DFT results

Cl1 Hf3 Se9 Ti1 Zr1, nanosheet, middle pair; GGA-PBEsol; electron work function 4.98 eV
triclinic As2 In6 P1 Sb3 (P1), substitutional Sn on the In site (site 5 of 6), 1 in 12; r2SCAN+rVV10 (remark: doubtful); ΔE_sub 0.77 eV
Y3In3Ga2N8 (Pm), neutral Y-on-In antisite (site 1 of 3), 32-atom cell, from the pure elements; SevenNet-0+D3(BJ) (machine-learned potential); formation enthalpy -3.13 eV
monoclinic Cd1 Hg1 Se3 Zn1 (Cm), (010) slab, 10.5 Å film; r2SCAN meta-GGA; conduction band minimum below the vacuum level 4.42 eV
trigonal Bi2 Li3 Tb1 (P-3m1), (10-10) slab, 8.0 Å film; MACE-MPA-0 (machine-learned potential); E_surf 0.70 J m-2
monoclinic Hf1 Pt1 S6 Ta1 (Cm); rev-vdW-DF2 (remark: doubtful: it relaxed to a cell whose proportions differ from the given one's by over 8%); mean atomic volume 20.1 A^3/atom
orthorhombic Al3 Ca1 Fe2 (Cmcm), neutral Al vacancy defect (8-fold site), 24-atom cell; GGA-PBEsol; avg. 1NN radial relaxation around the defect (+ outward, − inward) -0.040 angstrom; maximum atomic displacement in the host lattice 0.416 angstrom
monoclinic Fe1 Ge1 Nb1 Sc1 Si1 (Cm); HISS+SOC (remark: doubtful: it includes the strain energy of another functional's geometry); ΔE_mix vs. C2/m ScNbFeSi2 and C2/m ScNbFeGe2 4.525 meV atom⁻¹
tetragonal Ni2 P2 Tb1 (I4/mmm); r2SCAN meta-GGA; net spin moment 1.19 μB/atom
orthorhombic Mo11 Ti1 (Cmmm), (010) slab, 6.6 Å film; r2SCAN meta-GGA; E_surf 3.12 J m-2
triclinic Cu1 O8 P2 Zn2 (P-1), (001) slab, 18.4 Å film; vdW-DF-C09 (remark: doubtful: it includes the strain energy of another functional's geometry); E_surf 0.69 J m-2
rhombohedral Ir1 O12 Sc6 (R-3); GGA-PBEsol; E_f -3.01 eV per atom
RuIrO4 (Cmmm); r2SCAN meta-GGA; mean density of states in a window of roughly ±0.4 eV centred on E_F 0.457 states/eV per atom
orthorhombic Cu1 In1 S3 Sr1 (Cmcm), neutral Sr vacancy defect, 36-atom cell, from the pure elements; PET-MAD-S 1.6 (machine-learned potential); formation enthalpy 5.66 eV
orthorhombic Fe2 Mn3 Ni9 Pd1 (Imm2); GGA-PBEsol; average bond length from Pd to its 12 closest atoms 2.547 angstrom
rhombohedral Ag4 Ba1 Mg2 Zn1 (R-3m); GGA-PBEsol; E_f -0.15 eV per atom